Simulation summary

At the r²SCAN+D3(BJ) level, monoclinic ditellurium iodide (C2/m, No. 12) shows a formation energy of -0.2 eV/atom.

According to GGA-PBEsol, cubic HfWMn$_4$ (F-43m, No. 216) has a formation energy of -0.2 eV/atom.

According to LDA, trigonal Ru$_2$Pt$_7$ (P-31m, No. 162) has a formation energy of 0.0 eV/atom.

According to MS-PBEl, monoclinic C$_7$H$_4$Br$_2$Se (P2$_1$/m, No. 11) (remark: doubtful: it includes the strain energy of another functional's geometry) has a formation energy of 0.2 eV/atom.

According to GGA-PBEsol, In2CuO4 (I4/mmm) has a formation energy of -1.2 eV/atom.

At the RPA@r²SCAN level, cubic TiAgCuAl (F-43m, No. 216) shows a formation energy of -0.1 eV/atom.

At the LDA level, hexagonal Hf$_6$AlGa (P-6m2, No. 187) (remark: doubtful: it includes the strain energy of another functional's geometry) shows a formation energy of -0.2 eV/atom.

At the PET-MAD-S 1.6 (machine-learned potential) level, tetragonal Cd$_3$W$_2$N$_6$ (I4/mmm, No. 139) shows a formation energy of 0.0 eV/atom.

According to r²SCAN+D3(BJ), trigonal Ge$_3$S$_4$Te$_2$ (P3m1, No. 156) has a formation energy of -0.1 eV/atom.

At the HSE level, trigonal RbCaSbBr$_6$ (P-31m, No. 162) shows a formation energy of -1.5 eV/atom.

According to HSE, monoclinic K$_2$HgCl$_4$ (C2/m, No. 12) (remark: doubtful: it includes the strain energy of another functional's geometry) has a formation energy of -1.5 eV/atom.

According to PET-OMat-S+D3(BJ) (machine-learned potential), ZnAl2S4 (P-3m1) has a formation energy of -1.0 eV/atom.

According to SCAN, monoclinic La$_2$Cr$_2$C$_3$ (C2/m, No. 12) (remark: doubtful: it includes the strain energy of another functional's geometry) has a formation energy of -0.3 eV/atom.

At the r²SCAN+SOC level, rhombohedral tungsten diboride (R-3m, No. 166) shows a formation energy of -0.3 eV/atom.

At the PET-OMat-S (machine-learned potential) level, hexagonal BaPt (P6$_3$/mmc, No. 194) shows a formation energy of -0.7 eV/atom.

According to RPA@r²SCAN, rhombohedral AlGa (R-3m, No. 166) has a formation energy of 0.0 eV/atom.

According to optB86b-vdW, monoclinic Sr$_3$Al$_2$In$_4$ (C2/m, No. 12) (remark: doubtful: it includes the strain energy of another functional's geometry) has a formation energy of -0.4 eV/atom.

According to r²SCAN, cubic TiVCo$_4$ (F-43m, No. 216) has a formation energy of -0.1 eV/atom.

According to SOGGA, Sc4AgHg2In (R-3m) has a formation energy of -0.5 eV/atom.

At the GGA-PBEsol level, cubic Ru$_6$CoAu (Pm-3, No. 200) shows a formation energy of 0.5 eV/atom.

According to HSE, orthorhombic AgSbO (Pnma, No. 62) (remark: doubtful: it includes the strain energy of another functional's geometry) has a formation energy of -0.3 eV/atom.

According to PET-OMat-S (machine-learned potential), tetragonal Al$_2$Co$_5$Ni (I4/mmm, No. 139) has a formation energy of -0.2 eV/atom.

At the GGA-PBEsol level, orthorhombic CoAg$_5$ (Cmmm, No. 65) (remark: not the ground state) shows a formation energy of 0.2 eV/atom.

At the r²SCAN+D3(BJ)-ATM+SOC level, monoclinic Sc$_4$SnPTe$_2$ (P2/m, No. 10) (remark: doubtful: it includes the strain energy of another functional's geometry) shows a formation energy of -1.3 eV/atom.

At the GGA-PBE level, orthorhombic Ho$_2$Mn$_5$C$_4$ (Fmmm, No. 69) shows a formation energy of -0.2 eV/atom.

According to PET-OMat-S (machine-learned potential), Pt3Te2 (Cmcm) has a formation energy of -0.1 eV/atom.

According to SCAN, monoclinic Mg$_2$Al$_2$ZnS$_6$ (C2/m, No. 12) (remark: doubtful: it includes the strain energy of another functional's geometry) has a formation energy of -1.3 eV/atom.

At the PET-OMat-S (machine-learned potential) level, hexagonal RbVBr$_3$ (P6$_3$/mmc, No. 194) shows a formation energy of -1.4 eV/atom.

At the SevenNet-0 (machine-learned potential) level, RuLaSr2O6 (P-1) (remark: doubtful) shows a formation energy of -2.4 eV/atom.

According to r²SCAN, tetragonal Zr$_4$Ti$_3$Al$_5$V$_4$ (I4mm, No. 107) (remark: doubtful: it includes the strain energy of another functional's geometry) has a formation energy of -0.2 eV/atom.

According to MACE-MPA-0+D3(BJ) (machine-learned potential), trigonal TeAsCl (P3m1, No. 156) has a formation energy of -0.4 eV/atom.

According to rev-vdW-DF2, orthorhombic GaBSb$_2$ (Aem2, No. 39) has a formation energy of 0.5 eV/atom.